CaNiGa<sub>3</sub> (Pm-3m, #221), (211) face, no spin; r²SCAN (remark: perhaps lowered by a distortion); surface formation energy 0.8 J m-2
FeNiPt (P3112), (10-10) surface; r²SCAN; surface formation energy 2.1 J m-2
Ti<sub>7</sub>Ta<sub>5</sub>C<sub>9</sub> (Cm, #8), (001) face; r²SCAN; surface formation energy 3.0 J m-2
Ba<sub>12</sub>CoHf<sub>10</sub>NbO<sub>36</sub> (R3m, #160), (10-17) face, no spin; r2SCAN+rVV10; surface formation energy 1.4 J m-2
YMg<sub>4</sub>Al<sub>7</sub>C<sub>8</sub> (P3m1, #156), (0001) face; r²SCAN (remark: may be polar); surface formation energy 1.6 J m-2
Y<sub>3</sub>C<sub>2</sub>Cl (P-3m1, #164), (0001) face; r²SCAN (remark: may be polar); surface formation energy 1.0 J m-2
SiPF<sub>7</sub> (P1, #1), (11-1) face; r2SCAN+rVV10; surface formation energy 0.1 J m-2
ternary skutterudite Ge3Ir2Se3 (R-3), (0001) surface; r2SCAN+rVV10; surface formation energy 1.3 J m-2